{"compound": "w-aluminium nitride", "system": "Mo incorporated on the Al sublattice, q = +1, S = 2/2, without phonon–carrier scattering, n_def = 1×10²⁰ cm⁻³", "method": "r²SCAN + T-matrix and Boltzmann transport", "remark": "this method missed its lab check on dopants that give free carriers; the defect's scattering is probably a little low; leaves out scattering by the defect's spin or reorientation", "⟨τph-def⁻¹⟩ at 2 THz [ns⁻¹]": 2.9, "⟨τph-def⁻¹⟩ at 3 THz [ns⁻¹]": 210, "⟨τph-def⁻¹⟩ at 4 THz [ns⁻¹]": 140, "⟨τph-def⁻¹⟩ at 6 THz [ns⁻¹]": 110, "⟨τph-def⁻¹⟩ at 8 THz [ns⁻¹]": 81, "⟨τph-def⁻¹⟩ at 12 THz [ns⁻¹]": 78}
{"compound": "3C-carborundum", "system": "Rh incorporated on the Si sublattice, 1×10²⁰ cm⁻³ of defects in the +1 charge state, neglecting phonon-carrier scattering", "method": "HSE06 (partly with r²SCAN force constants) + T-matrix and Boltzmann transport", "remark": "the same calculation in r2SCAN missed its lab check on dopants that give free carriers; the defect's scattering is probably a little low; from a small supercell, whose images affect the defect strongly", "⟨τph-def⁻¹⟩ at 2 THz [ns⁻¹]": 0.73, "⟨τph-def⁻¹⟩ at 3 THz [ns⁻¹]": 7.5, "⟨τph-def⁻¹⟩ at 4 THz [ns⁻¹]": 130, "⟨τph-def⁻¹⟩ at 6 THz [ns⁻¹]": 110, "⟨τph-def⁻¹⟩ at 8 THz [ns⁻¹]": 71, "⟨τph-def⁻¹⟩ at 12 THz [ns⁻¹]": 76}
{"compound": "diamond-cubic germanium", "space_group": "Fd-3m, No. 227", "system": "substitutional P atom, 1×10²⁰ cm⁻³ of defects in the +1 charge state, neglecting phonon-carrier scattering", "method": "HSE06 (partly with r²SCAN force constants) + T-matrix and Boltzmann transport", "remark": "the same calculation in r2SCAN missed its lab check on dopants that give free carriers", "⟨τph-def⁻¹⟩ at 0.5 THz [ns⁻¹]": 0.0041, "⟨τph-def⁻¹⟩ at 1 THz [ns⁻¹]": 0.068, "⟨τph-def⁻¹⟩ at 1.5 THz [ns⁻¹]": 0.42, "⟨τph-def⁻¹⟩ at 2 THz [ns⁻¹]": 4.8, "⟨τph-def⁻¹⟩ at 3 THz [ns⁻¹]": 30, "⟨τph-def⁻¹⟩ at 4 THz [ns⁻¹]": 34}
{"compound": "cubic indium sesquioxide", "system": "Cu incorporated on the In sublattice, 1×10²⁰ uncharged defects per cm³ on S₆ indium positions, spin state with 2S = 2", "method": "r²SCAN + T-matrix and Boltzmann transport", "remark": "this method missed its lab check; leaves out scattering by the defect's spin or reorientation", "⟨τph-def⁻¹⟩ at 0.5 THz [ns⁻¹]": 0.011, "⟨τph-def⁻¹⟩ at 1 THz [ns⁻¹]": 0.15, "⟨τph-def⁻¹⟩ at 1.5 THz [ns⁻¹]": 0.69, "⟨τph-def⁻¹⟩ at 2 THz [ns⁻¹]": 2.1, "⟨τph-def⁻¹⟩ at 3 THz [ns⁻¹]": 22, "⟨τph-def⁻¹⟩ at 4 THz [ns⁻¹]": 33}
{"compound": "zinc blende GeSi", "system": "Er incorporated on the Si sublattice, ordered structure, charge state -1, off-center Er, free-carrier scattering neglected, defect concentration 1 × 10²⁰ cm⁻³", "method": "r²SCAN + T-matrix and Boltzmann transport", "remark": "this method missed its lab check on dopants that give free carriers; the real, disordered material conducts heat much less well; rough, as an atom is too loosely held to be harmonic", "⟨τph-def⁻¹⟩ at 0.5 THz [ns⁻¹]": 0.36, "⟨τph-def⁻¹⟩ at 1 THz [ns⁻¹]": 390, "⟨τph-def⁻¹⟩ at 1.5 THz [ns⁻¹]": 180, "⟨τph-def⁻¹⟩ at 2 THz [ns⁻¹]": 59, "⟨τph-def⁻¹⟩ at 3 THz [ns⁻¹]": 120, "⟨τph-def⁻¹⟩ at 4 THz [ns⁻¹]": 110}
{"compound": "wurtzite BeO", "space_group": "P63mc", "system": "Zn on Be's site, charge -2, no free-carrier scattering, 1e20 defects/cm³", "method": "PBEsol (partly with r²SCAN force constants) + T-matrix and Boltzmann transport", "remark": "the same calculation in r2SCAN missed its lab check on dopants that give free carriers; the defect's scattering is probably a little low", "⟨τph-def⁻¹⟩ at 3 THz [ns⁻¹]": 59, "⟨τph-def⁻¹⟩ at 4 THz [ns⁻¹]": 470, "⟨τph-def⁻¹⟩ at 6 THz [ns⁻¹]": 140, "⟨τph-def⁻¹⟩ at 8 THz [ns⁻¹]": 240, "⟨τph-def⁻¹⟩ at 12 THz [ns⁻¹]": 210, "⟨τph-def⁻¹⟩ at 16 THz [ns⁻¹]": 250}
{"compound": "zinc-blende GaP", "space_group": "F-43m", "system": "interstitial O, charge -2, no free-carrier scattering, 1e20 defects/cm³", "method": "HSE06 (partly with r²SCAN force constants) + T-matrix and Boltzmann transport", "remark": "the same calculation in r2SCAN missed its lab check on dopants that give free carriers; the defect's scattering is probably a little low", "⟨τph-def⁻¹⟩ at 0.5 THz [ns⁻¹]": 0.022, "⟨τph-def⁻¹⟩ at 1 THz [ns⁻¹]": 0.40, "⟨τph-def⁻¹⟩ at 1.5 THz [ns⁻¹]": 2.7, "⟨τph-def⁻¹⟩ at 2 THz [ns⁻¹]": 18, "⟨τph-def⁻¹⟩ at 3 THz [ns⁻¹]": 91}
{"compound": "ZnInGaO4", "space_group": "R3m", "system": "Co on In's site, ordered model, neutral, 1e20 defects/cm³", "method": "PBEsol (partly with r²SCAN force constants) + T-matrix and Boltzmann transport", "remark": "the same calculation in r2SCAN missed its lab check; the real, disordered material conducts heat much less well", "⟨τph-def⁻¹⟩ at 0.5 THz [ns⁻¹]": 0.0097, "⟨τph-def⁻¹⟩ at 1 THz [ns⁻¹]": 0.16, "⟨τph-def⁻¹⟩ at 1.5 THz [ns⁻¹]": 0.87, "⟨τph-def⁻¹⟩ at 2 THz [ns⁻¹]": 2.4, "⟨τph-def⁻¹⟩ at 3 THz [ns⁻¹]": 19, "⟨τph-def⁻¹⟩ at 4 THz [ns⁻¹]": 44}
{"compound": "C", "space_group": "Fd-3m", "system": "interstitial As, charge +1, 2 unpaired electrons, no free-carrier scattering, 1e20 defects/cm³", "method": "HSE06 (partly with r²SCAN force constants) + T-matrix and Boltzmann transport", "remark": "the same calculation in r2SCAN missed its lab check on dopants that give free carriers; leaves out scattering by the defect's spin or reorientation; from a small supercell, whose images affect the defect strongly", "⟨τph-def⁻¹⟩ at 4 THz [ns⁻¹]": 7.7, "⟨τph-def⁻¹⟩ at 6 THz [ns⁻¹]": 490, "⟨τph-def⁻¹⟩ at 8 THz [ns⁻¹]": 480, "⟨τph-def⁻¹⟩ at 12 THz [ns⁻¹]": 210, "⟨τph-def⁻¹⟩ at 16 THz [ns⁻¹]": 190, "⟨τph-def⁻¹⟩ at 24 THz [ns⁻¹]": 140}
{"compound": "cubic indium monoarsenide", "space_group": "F-43m, No. 216", "system": "C incorporated on the In sublattice, 1×10²⁰ cm⁻³ of defects in the +1 charge state, neglecting phonon-carrier scattering", "method": "PBEsol (partly with r²SCAN force constants) + T-matrix and Boltzmann transport", "remark": "the same calculation in r2SCAN missed its lab check on dopants that give free carriers; the defect's scattering is probably a little low; from a small supercell, whose images affect the defect strongly; the host's gap nearly or wholly closes in this functional", "⟨τph-def⁻¹⟩ at 0.5 THz [ns⁻¹]": 0.12, "⟨τph-def⁻¹⟩ at 1 THz [ns⁻¹]": 5.8, "⟨τph-def⁻¹⟩ at 1.5 THz [ns⁻¹]": 67, "⟨τph-def⁻¹⟩ at 2 THz [ns⁻¹]": 80}
{"compound": "zinc blende indium monophosphide", "space_group": "F-43m, No. 216", "system": "Mn incorporated on the In sublattice, q = -1, S = 5/2, without phonon–carrier scattering, n_def = 1×10²⁰ cm⁻³", "method": "HSE06 (partly with r²SCAN force constants) + T-matrix and Boltzmann transport", "remark": "the same calculation in r2SCAN missed its lab check on dopants that give free carriers; the defect's scattering is probably a little low; leaves out scattering by the defect's spin or reorientation; the change in the bonds probably reaches beyond the atoms calculated", "⟨τph-def⁻¹⟩ at 0.5 THz [ns⁻¹]": 0.026, "⟨τph-def⁻¹⟩ at 1 THz [ns⁻¹]": 0.50, "⟨τph-def⁻¹⟩ at 1.5 THz [ns⁻¹]": 3.8, "⟨τph-def⁻¹⟩ at 2 THz [ns⁻¹]": 18, "⟨τph-def⁻¹⟩ at 3 THz [ns⁻¹]": 38}
{"compound": "cubic gallium monoarsenide", "system": "Zn incorporated on the Ga sublattice, 1×10²⁰ cm⁻³ of defects in the -1 charge state, neglecting phonon-carrier scattering", "method": "r²SCAN + T-matrix and Boltzmann transport", "remark": "this method missed its lab check on dopants that give free carriers; the defect's scattering is probably a little low; the change in the bonds probably reaches beyond the atoms calculated", "⟨τph-def⁻¹⟩ at 0.5 THz [ns⁻¹]": 0.0030, "⟨τph-def⁻¹⟩ at 1 THz [ns⁻¹]": 0.056, "⟨τph-def⁻¹⟩ at 1.5 THz [ns⁻¹]": 0.51, "⟨τph-def⁻¹⟩ at 2 THz [ns⁻¹]": 4.6, "⟨τph-def⁻¹⟩ at 3 THz [ns⁻¹]": 10, "⟨τph-def⁻¹⟩ at 4 THz [ns⁻¹]": 0.54}